Calculated properties

1. bare Ru(0001), bis(diethylamino)silane adsorbed on a full inhibitor layer of aniline (bound by aniline → C6H6N* + ½ H2; 1.9 per nm²), 1.57 nm² cell: rev-vdW-DF2//r2SCAN+rVV10 (remark: not checked against measurements) adsorption energy of the intact molecule, negative when bound -1.91 eV
2. amorphous SiO₂ surface bearing 4.1 OH groups per nm², hexafluoroacetylacetone (enol) adsorbed, surface cell area 1.45 nm²: r2SCAN+rVV10 (remark: not checked against measurements; one patch of a glass that a learned potential made; the slab has a lower form) adsorption energy of the intact molecule, negative when bound -0.92 eV
3. clean W(110) surface, trichloro(cyclopentadienyl)hafnium adsorbed on a full inhibitor layer of acetylacetone (enol) (bound by Hacac → C5H7O2* + ½ H2; 2.7 per nm²), surface cell area 1.48 nm²: optB88-vdW//r2SCAN+rVV10 (remark: not checked against measurements) adsorption energy of the intact molecule, negative when bound -0.67 eV
4. a-Si₃N₄ surface bearing 4.3 NH₂ groups and 4.3 NH groups per nm², Mo(CO)6 adsorbed on a full inhibitor layer of benzenethiol (bound by PhSH + NH2* → C6H5S* + NH3; 3.4 per nm²), surface cell area 1.16 nm²: r2SCAN+rVV10 (remark: not checked against measurements; one patch of a glass that a learned potential made; the slab has a lower form) adsorption energy of the intact molecule, negative when bound -0.47 eV